Calculated properties

According to BLYP, NbRu2Al (P4/mmm) has an average DOS within approximately ±0.2 eV of the Fermi level of 0.204 states/eV per atom and a mean carrier speed at the Fermi energy of 5.299 10⁵ m/s.